DFT (r2SCAN) gives a metal with a share of the trapped electrons at an O vacancy holding one H (charge -1; with two electrons trapped on metals) in amorphous Ga-Zn oxide (Ga:Zn = 1:5) (remark: such values missed their lab check; a learned potential made the glass; some sites may ionize in a larger cell; some sites aren't minima in HSE06; most sites are probably less stable than at charge +1) a magnitude of the ⁶⁷Zn quadrupole coupling constant C_Q, averaged over 31 sites where the metal is Zn of 23.1 MHz, an unsigned ⁶⁷Zn QCC (C_Q), min. over 31 Zn sites of 9.7 MHz, an unsigned ⁶⁷Zn QCC (C_Q), max. over 31 Zn sites of 50.8 MHz, a 1σ spread in the magnitude of C_Q(⁶⁷Zn) across 31 Zn sites of 11.0 MHz, a mean absolute value of C_Q(Zn-67) over the 3 sites bonded to 2 O of 42.1 MHz and an average of abs(C_Q) for zinc-67 over the 6 sites where it is bound to 2 O and 1 H of 27.1 MHz.
r²SCAN+rVV10 on rev-vdW-DF2 geometries predicts that an ordered monolayer of the phosphonic acid C12H27O3P (R-PO(OH)2 → RPO3H* + ½ H2, R = dodecyl) on bare RuAl(110) surface (Γ = 3.99 molecules nm⁻², 1/cell) (remark: not checked against measurements; r2SCAN+rVV10's magnetism here may be an artefact) has a monolayer formation energy per molecule from the uncoated substrate and the vapor (negative values favorable) of -2.79 eV and a Φ_bare of 4.81 eV.
DFT (r2SCAN) predicts that Ru on the Al site at the CSL interface between Al-terminated θ-CuAl2(001) and O-terminated α-quartz SiO2(0001) (substituting for Al 1.7 Å from the interface plane, one solute atom per 1.08 nm², matched at 3:5 surface cells, rotated by 15°, SiO2 strained by 3.5% and -0.4%) (remark: not checked against measurements; an idealized interface, with no sites tried inside the SiO2; the partner has distorted; a lower, rearranged form isn't counted; may depend strongly on the coverage; the solute relaxes over 1 Å off that site) has a ΔE_seg from a substitutional site in bulk CuAl2 (negative = attractive) of -0.37 eV.
rev-vdW-DF2//r²SCAN+rVV10 gives the etch step (*Si)2CH2 + H(g) → (*Si)CH3 + *Si• (H• breaking the C-Si back bond, from the C side; once the site has reacted with 1 H2) on 4H-SiC(000-1) with a single hydrogen atom chemisorbed on each first-layer C atom (simulation cell of 0.98 nm²) (remark: not checked against measurements; on the hexagonally stacked one of this polytype's two terraces) an energy change on adsorption of the intact reactant (negative if bound) of -0.10 eV and an E_rxn (product minus isolated reactants) of -1.77 eV.
r²SCAN+rVV10 predicts that a short-circuited IrAl(110)/ZrO2(001)/IrAl(110) capacitor with a ferroelectric Pca2_1 film (8 cation planes thick, CsCl-type IrAl strained to fit the film, abrupt single-domain model, polarization counted from cubic fluorite, polarized from bottom to top, with one O moved from the film's outermost layer into the electrode at the top interface, one per 80 Å², neutral cell, planes counted from the interface that the polarization points away from) (remark: not checked against measurements) has a plane-resolved DOS at E = EF in cation plane no. 7 of 0.0051 per eV per cation and a plane-resolved DOS at E = EF in cation plane no. 8 of 0.098 per eV per cation.
transition-state theory on rev-vdW-DF2 with r²SCAN+rVV10's prefactor gives an isolated Zn atom on bare Ge(100) with tilted surface dimers in p(2×2) order (remark: the same calculation in r2SCAN+rVV10 missed its lab check on barriers) a hopping rate per path in the second easiest direction at 25 °C of 36000 s⁻¹, a hopping rate per path in the second easiest direction at 100 °C of 2e+06 s⁻¹, a hopping rate per path in the second easiest direction at 250 °C of 2e+08 s⁻¹ and a hopping rate per path in the second easiest direction at 400 °C of 2.5e+09 s⁻¹.
rev-vdW-DF2 with HSE06 band edges gives an As dopant on a La site in rhombohedral LaAlO3 (μi = μi(pure element) for every species) (remark: not checked against measurements) a defect formation energy with EF halfway between the VBM and CBM of 7.77 eV and a stable charge state q at midgap EF of 0.00 e.
DFT (PBEsol) gives a cluster of 2 Pt atoms on the bare TiC(100) surface (most stable configuration found, no reaction with the surface) (remark: the same calculation in r2SCAN+rVV10 missed its lab check; the program warned about an electronic state) an energy released per atom on forming the adsorbed cluster from free gas-phase atoms (positive if exothermic) of 5.46 eV.
hybrid DFT (HSE06) gives an O–Zn defect pair (O_N–Zn_Al) in wurtzite AlN in P6_3mc (q = +1, S = 1/2, approximate Cs symmetry) a total net spin on aluminum atoms of 0.00 electrons, a total net spin on nitrogen atoms of 0.95 electrons, a total net spin on oxygen atoms of 0.00 electrons and a total net spin on zinc atoms of 0.05 electrons.
LC-ωPBE-D3(BJ)/SMD//B3LYP-D4 predicts that the aqueous oxidation of the Si-Si bond of Si(OH)2-Si on an edge of a ten-atom cage cut from silicon and capped with H, as on a (100) face (a cluster model of silicon) by H2O2 with HCl (3 further explicit waters, etchant at 1 mol/L, its parts already together, multistep oxidation) (remark: this method missed its lab check; in ωB97M-V/SMD it lies below a neighboring minimum, so is no barrier from that side) has a free energy of the hydrogen-transfer transition state TS2 with respect to the isolated reactants at 25 °C of 56.8 kJ/mol.
hybrid DFT (HSE06) gives a Mg–Sn defect pair (Mg_C–Sn_C) in C in Fd-3m (charge +2, spin 1, about C3v symmetry, nucleus: C with 4 C at 1.52 to 1.55 Å, 2.37 Å from the atom with the most spin, mean of 6 alike) (remark: probably depends on the cell's size) a ¹³C Fermi contact term a of 4.50 MHz, a ¹³C anisotropic hyperfine parameter b (A∥ = a + 2b) of 1.71 MHz, an atomic spin population (Voronoi partitioning) of 0.023 electrons, a site-projected net spin of s character (PAW sphere) of 0.002 electrons and a Np↑ − Np↓ in the atom's PAW sphere of 0.017 electrons.
hybrid DFT (HSE06) predicts that an N dangling bond + H, backed by two Si, near the interface of Si3N4 on polar Al0.25Ga0.75N faces (Si3N4/Al0.25Ga0.75N interface #2 (N-polar, (000-1)), 1.8 Å on the amorphous Si3N4 side) (remark: one site in one model; shallow levels aren't counted; a lower structure may be missing) has a sole stable charge state within the Al0.25Ga0.75N band gap of 0.00 e.
RPBE on r²SCAN+rVV10 geometries predicts that an MFM capacitor at V = 0 (film: Pca21 HfO2 (001), both electrodes: Ir (111)) (8 cation layers, mismatch taken up by straining the fcc Ir, abrupt interfaces, no domain walls, P = 0 taken at cubic fluorite) (remark: not checked against measurements; the electrode is strained by up to 6.4%) has an internal electric field along the film normal (positive along the polarization) of 1.8 MV/cm.
HISS predicts that a Ca–Cd defect pair (Ca_Ga–Cd_Ga) in wurtzite GaN (spin state with total moment 1 μB for defect charge -1 and 0 μB for defect charge -2, metastable form of the defect at charge -2) (remark: the pair isn't bound at some charges; such barriers missed their lab check, and real ones can be far lower) has an electron capture barrier Eb (classical, CCD, initial charge state q = -1) of 1.02 eV, a ΔEb for e⁻ capture (Marcus), initial charge state -1 of 1.10 eV and a Marcus hole-capture barrier, q = -2 of 0.44 eV.
r²SCAN ΔSCF on r²SCAN+rVV10 geometries predicts that an N atom (in C7H11NZr; bonded to 2 C and Zr; accepting an H bond from O) of the adsorbed product of the step O-H* + O-Zr(C5H5)(NMe2)2* → (O)2Zr(C5H5)(NMe2)* + HNMe2 (earlier: ZrCp(NMe2)3 binds at O-H and loses NMe2 as HNMe2) on hydroxylated α-Al2O3 (0001) facet with bridge-bonded OH at a surface concentration of 15.3/nm² (at a coverage of 0.73/nm²) (remark: not checked against measurements; the product may have lower forms) has a N 1s CLS relative to gas-phase ZrCp(NMe2)3 reference (N bonded to 2 C and Zr, mean over 3 atoms) of -1.27 eV, an initial-state part of the N 1s shift (relative to N bonded to 2 C and Zr in gaseous ZrCp(NMe2)3, a mean over 3 such atoms) of -0.72 eV and a final-state (screening) part of the N 1s shift (relative to N bonded to 2 C and Zr in gaseous ZrCp(NMe2)3, a mean over 3 such atoms) of -0.55 eV.
r²SCAN+rVV10 predicts that a single Ag adatom on monolayer h-BN under 1.5% of biaxial tension (remark: this method missed its lab check on barriers) has a ΔE_hop, easy direction of 0.004 eV.
r²SCAN+rVV10 gives the band of the bend of SiH bonded to two Ge and Si (mixed with the bend of SiH bonded to three Ge; the higher in wavenumber of 2 such; one mode per cell) at the reacting site before the step H* + H* → H2(g) (at neighbouring atoms of two dimers in one row (Si-H and Si-H)) on otherwise clean Si0.25Ge0.75(001)-2×1 (2.5 nm² cell) (remark: not checked against measurements) an infrared band strength per cell for out-of-plane polarisation of 0.0 km/mol.
r²SCAN+rVV10 predicts that α-quartz SiO2(0001) with 9.7 F per nm², after replacing 1.4 O per nm² by 2 F each (1.44 nm² cell) has a mean QTAIM (Bader) atomic charge of added F bonded to 1 Si of -0.86 e and a mean F-Si bond distance for added F coordinated to 1 Si of 1.569 angstrom.
DFT (r2SCAN) predicts that CdTe (F-43m) with Sb replacing 3.12% of the Te atoms (4.5×10²⁰ cm⁻³) (periodically arranged neutral impurities, cell dimensions from r2SCAN+rVV10 for the undoped crystal, no spin-orbit interaction) (remark: not checked against measurements) has an EV − EF of 0.097 eV and an EC − EF of 1.220 eV.
ωB97M-V//ωB97X-D3(BJ) gives gaseous RhHBrCl3 (remark: the singlet is spin-contaminated, so the true gap may be twice this; a species has a lower, rearranged form) a singlet energy relative to the triplet of 5.0 kJ/mol.
r²SCAN with a full core hole predicts that an O atom (neighbours Ga at 1.81 Å (which has 4 O), Zn at 1.93 Å (4 O), Ga at 1.93 Å (5 O); 3.43 Å from the defect) at an O vacancy (charge +2; the missing O was bonded to 2 Ga and 1 Zn; nearest metals Ga at 1.9 Å, Ga at 2.0 Å, Zn at 2.0 Å, Zn at 3.2 Å and Ga at 3.3 Å) in amorphous Ga-Zn oxide (Ga:Zn = 2:1) (1 eV broadening, energy scale calibrated to ZnO's measured peak) (remark: such values missed their lab check; a learned potential made the glass; includes a lasting rearrangement of the glass) has an O K-edge absorption threshold (taken at a cross-section of 0.25 Mb) of 532.23 eV, an O K-edge XAS centroid (528–548 eV) of 538.85 eV, an O K-edge XANES peak energy (peak 1 of 4) of 534.1 eV, a photon energy of O K-edge absorption peak 2 of 4 of 538.1 eV, an oxygen K-edge NEXAFS peak position (3rd peak out of 4) of 541.6 eV and an E_peak (O K-edge XAS, peak 4 of 4) of 544.5 eV.
DFT (r2SCAN) predicts that N/H anion-site codoped P21/c monoclinic HfO2 at 3.12% and 3.12% of anion sites respectively (no external stress, supercell composition Hf32O60N2H2) (remark: not checked against measurements) has a total energy relative to the ferroelectric orthorhombic phase (Pca21) of -78.3 meV per formula unit.
DFT (r2SCAN) gives an In atom (bonded to 5 O; 2.73 Å from the defect) at an O vacancy holding two H (charge +2; as one H on metal and a hydroxyl; the missing O was bonded to 3 In; nearest metals In at 2.2 Å, In at 2.3 Å, In at 2.4 Å, In at 3.2 Å and In at 3.2 Å) in In2O3 with an amorphous structure (remark: such values missed their lab check, which had only other elements; a learned potential made the glass) a ¹¹⁵In quadrupolar coupling constant C_Q of -142 MHz and an asymmetry parameter of the nuclear quadrupole interaction of 0.42.
HSE06 on r²SCAN geometries gives Ta-doped Zn2SnO4 (P4122), 25% Ta_Sn, 3.1×10²¹ cm⁻³ (periodically repeated neutral dopants, lattice constants fixed at the undoped r2SCAN values, no SOC) (remark: this method missed its lab check) a ΔEBM (pristine host, rigid-band model, equal electron density) of 1.940 eV, an optical effective mass of the undoped host in the rigid-band approximation at the same electron concentration of 0.567 m₀ and a bare plasma energy for the same number of electrons in the rigid bands of the undoped host of 2.74 eV.
hybrid DFT (HSE06) predicts that a Sr–Sr defect pair (Sr_Hf–Sr_Hf) in ferroelectric orthorhombic HfO2 (charge -1, spin 1/2, about C1 symmetry, nucleus: O with 1 O at 2.06 Å and 4 Hf at 2.14 to 2.29 Å, 2.06 Å from the atom with the most spin) (remark: the electron may be partly the host's own) has a smallest-magnitude principal value of the ¹⁷O hyperfine tensor of -27.5 MHz, an intermediate-magnitude principal value of the ¹⁷O hyperfine tensor of -27.7 MHz, a largest-magnitude principal value of the ¹⁷O hyperfine tensor of -198 MHz and an A_iso^core(¹⁷O) of 48.3 MHz.
DFT (r2SCAN) gives interfacial Zr in the Cu(111)/TaN(111) coincidence cell (rocksalt TaN terminated by Ta) (0.72 nm² of interface per solute atom, surface cell ratio 13:9, relative rotation 13.9°, residual TaN strain -2.3% / -2.3%) (remark: not checked against measurements; an idealized interface, with no sites tried inside the TaN; the partner has distorted; the conductor would break within itself first) a free-surface segregation energy of a solute from a substitutional site in bulk Cu to the TaN fracture surface (negative if bound) of -0.67 eV.
HSE06 on r²SCAN geometries predicts that an O atom (bonded to 2 Ga and 1 Zn at 1.85 to 1.95 Å) (the higher in coupling of 2 such) in amorphous GaZnO_x (Ga/Zn = 1/1) (pristine, quenched model 8) (remark: such values missed their lab check; a learned potential made the glass) has a ¹⁷O QCC (C_Q) of 6.56 MHz.
DFT (r2SCAN) predicts that S on As's site next to a vacancy of Ga in zinc-blende GaAs in F-43m (charge -2, C3v symmetry, atom: the defect's S, with 3 Ga as neighbours) has an ωE (stiffest axis, all other atoms clamped) of 272 cm-1, a middle principal Einstein frequency of the atom with the rest of the lattice held fixed of 272 cm-1 and an Einstein wavenumber along the softest principal axis (all other atoms fixed) of 187 cm-1.
DFT (r2SCAN) predicts that layered hexagonal ZnO alloyed with Na and In (16.7% and 16.7% of the cation sublattice, respectively), flat layers imposed (cell and ions relaxed to zero stress, single Zn32Na8In8O48 SQS cell) (remark: not checked against measurements) has an a lattice parameter of 3.550 angstrom and a unit-cell dimension along the c axis of 4.491 angstrom.
r²SCAN+rVV10 gives anatase TiO2 with 1 Zn for Ti and 2 Ta for Ti in 16 formula units (lowest arrangement found, stress-free, space group P-4m2) (remark: not checked against measurements) an average bond length dav of Ti of 1.946 angstrom, a shortest Ti–ligand distance of 1.850 angstrom, an effective CN of Ti atoms of 5.9, a largest deviation of Ti from its ideal lattice site of 0.07 angstrom, an average bond length dav of Zn of 2.026 angstrom and a shortest Zn–ligand distance of 1.985 angstrom.
DFT (r2SCAN) predicts that an O atom (bonded to 4 In at 2.19 to 2.28 Å) in amorphous InZnO_x (In/Zn = 2/1) (pristine, quenched model 6) (remark: such values missed their lab check; a learned potential made the glass) has a ¹⁷O QCC (C_Q) of 1.72 MHz and an asymmetry parameter of the nuclear quadrupole interaction of 0.87.
DFT (r2SCAN) gives diffusion of the Si self-interstitial along the (103)[010] symmetric tilt grain boundary in C11b WSi2 (remark: not checked against measurements) an E_seg relative to the same defect in bulk WSi2 (negative = bound) of -1.06 eV.